Simulation summary

FeAuF6 in R-3, +1.6% biaxial strain in the (10-10) plane, other dimensions held by hybrid DFT (HSE06) => net spin moment 0.38 μ_B/atom
EuInAlGe2 in P3m1, #156 by DFT (PBEsol) => net spin moment 1.38 μ_B/atom
FeGe2 in I4/mcm, at 9 GPa by DFT (PBEsol) => net spin moment 0.32 μ_B/atom
Hf2VS2Se3Te in Cm by DFT (r2SCAN) => net spin moment 0.14 μ_B/atom
BaEu5Ca2Mg4 in I4/mmm, #139 by DFT (r2SCAN) => net spin moment 3.25 μ_B/atom
AlB2-type CrB2 in P6/mmm by LAK => net spin moment 0.72 μ_B/atom
VPd3 in Fmmm, #69 by hybrid DFT (HSE06) => net spin moment 0.66 μ_B/atom
TaV3S4Se4 in P3m1, #156 by DFT (PBEsol) => net spin moment 0.23 μ_B/atom
CoNi2Ga in P4/mmm, #123, -2% axial strain in the [001] direction by hybrid DFT (HSE06) => net spin moment 0.73 μ_B/atom
SrCu3O4 in Cmmm, #65, -1.5% axial strain in the [010] direction by DFT (r2SCAN) => net spin moment 0.12 μ_B/atom
NaReCl6 in R-3 by MS-B86bl => net spin moment 0.25 μ_B/atom
Co5Si in P2/m, #10 by AM05 => net spin moment 1.03 μ_B/atom
Co4Si in I4/m, #87, -1.5% axial strain along [001] at fixed cross-section by hybrid DFT (HSE06) => net spin moment 1.37 μ_B/atom
WVS2Se2 in P-6m2, #187 by MS-PBEl => net spin moment 0.17 μ_B/atom
NaGdSe2 in R-3m, #166 by PBEsol+SOC => net spin moment 1.74 μ_B/atom
W2CrFe in Fm-3m, #225 by v2-sregTM => net spin moment 0.45 μ_B/atom
Co3Ni in Pm-3m, #221 by DFT (PBEsol) => net spin moment 1.39 μ_B/atom
AgMnAlTe3 in Cm, #8 by PBEsol+SOC (remark: not the ground state) => net spin moment 0.83 μ_B/atom
CoCu5 in P4/mmm, +2.25% uniaxial strain along [001] by DFT (PBEsol) => net spin moment 0.27 μ_B/atom
TiAlO3 in R-3 by DFT (PBEsol) => net spin moment 0.20 μ_B/atom
CsCl-type NiMn, +3% axial strain in the [001] direction by r2SCAN+SOC => net spin moment 2.37 μ_B/atom
MnCo2Sn in P4/mmm by hybrid DFT (HSE06) => net spin moment 1.77 μ_B/atom [measured: MnCo2Sn (Fm-3m): saturation moment per atom 1.27 μB]
V4SiTe8 in F-43m, #216 by DFT (LDA) => net spin moment 0.25 μ_B/atom
TiCo2Pt in P4/mmm, #123, -0.75% isotropic strain within the (001) plane by WC => net spin moment 0.44 μ_B/atom